Simulation summary

4H-silicon carbide (No. 186), defect pair of a Cl-for-C substitution and a N-for-C substitution (ClC–NC), 4H polytype, charge +1, spin 1/2, on the hexagonal site of C and the hexagonal site of C, about C1 symmetry, nucleus: C with 4 Si at 1.83 to 1.90 Å, 1.83 Å from the atom with the most spin / HSE06 / ¹³C hyperfine tensor eigenvalue with the smallest absolute value: 24.2 MHz / principal ¹³C hyperfine coupling constant of intermediate magnitude: 24.6 MHz / largest-magnitude principal value of the ¹³C hyperfine tensor: 30.9 MHz / core-polarization contribution to the ¹³C isotropic hyperfine coupling constant: -0.62 MHz
diamond (carbon), Pd at a substitutional site (PdC), charge 0, spin 1, about C3v symmetry, nucleus: C with 4 C at 1.54 to 1.56 Å, 2.95 Å from the atom with the most spin, mean of 3 alike / HSE06 / ¹³C hyperfine tensor eigenvalue with the smallest absolute value: 6.50 MHz / principal ¹³C hyperfine coupling constant of intermediate magnitude: 8.20 MHz / largest-magnitude principal value of the ¹³C hyperfine tensor: 8.22 MHz / core-polarization contribution to the ¹³C isotropic hyperfine coupling constant: -1.02 MHz